DFT results

Compound & Space group & Case & Method & Remark & Result \\
\hline
alpha-quartz SiO2 & P3221 & P on O's site, net spin 1 μB at charge +2 and 2 μB at charge +1, in a metastable form at charge +2 & r2SCAN meta-GGA & it has rearranged away from the named sites; the spin is unsure; a lower electronic state was found; one vibration describes it poorly; from an extrapolated curve; such barriers missed their lab check, and real ones can be far lower & Marcus capture barrier (electron capture at charge +2) 1.23 eV; Marcus capture barrier (hole capture at charge +1) 0.34 eV \\
monoclinic HfO2 & P21/c & Cr on Hf's site, net spin 2 μB at charge +2 and 1 μB at charge +1 & HSE06 hybrid DFT & the same atoms are lower as another defect; the host also self-traps holes; from an extrapolated curve; such barriers missed their lab check, and real ones can be far lower & Marcus capture barrier (hole capture at charge +1) 0.13 eV \\
diamond cubic elemental silicon & Fd3̄m, cubic & substitutional Zn dopant next to a single vacancy, M_tot = 0 μ_B at q = 0, M_tot = 1 μ_B at q = -1 & r2SCAN meta-GGA & it has rearranged away from the named sites; the carrier changes its orbital on the way; such barriers missed their lab check, and real ones can be far lower & Marcus capture barrier (electron capture at charge 0) 0.73 eV \\
wurtzite GaN & P63mc & As on N's site next to a vacancy of Ga, net spin 1 μB at charge 0 and 0 μB at charge -1 & HSE06 hybrid DFT & the same atoms are lower as another defect; it has rearranged away from the named sites; the carrier changes its orbital on the way; one vibration describes it poorly; one charge is never the lowest (negative U); such barriers missed their lab check, and real ones can be far lower & Marcus capture barrier (electron capture at charge 0) 0.21 eV \\
4H-carborundum & - & O-for-C substitution next to a vacancy on the Si sublattice, hk configuration, C(h) and Si(k) sites, total magnetic moment 2 μ_B for q = 0 and 1 μ_B for q = -1 & r2SCAN meta-GGA & such barriers missed their lab check, and real ones can be far lower & Marcus capture barrier (electron capture at charge 0) 0.41 eV; classical capture barrier from the configuration-coordinate curves (hole capture at charge -1) 1.71 eV; Marcus capture barrier (hole capture at charge -1) 1.50 eV \\
beta-trisilicon tetranitride & P6₃/m, hexagonal & Si-on-N antisite, N site with 3 Si ligands, mean bond length 1.73 Å, net spin moment 0 μB when the charge is +1 and 1 μB when it is 0 & DD-r2SCAN & one charge is never the lowest (negative U); other motions may carry the capture; such barriers missed their lab check, and real ones can be far lower & Marcus capture barrier (hole capture at charge 0) 1.31 eV \\